Calculations on Nb2VCN2 [Cm, no. 8] with PET-OMat-S (machine-learned potential) yield an arithmetic mean of the Voigt and Reuss shear moduli of 194.0 GPa, an E_Hill of 480.3 GPa, a Poisson's ratio (Voigt–Reuss–Hill average) of 0.238, an aggregate compressional wave velocity VP of 8.803 km s⁻¹, a vt (polycrystal) of 5.164 km s⁻¹ and a Debye temperature from elastic wave velocities of 777.7 K.